First-principles data

H2Cu3O2F4 (space group P21/c), Cl_{O}, 1 out of 8 by r2SCAN meta-GGA (remark: not the ground state) => energy of substitution 2.1 eV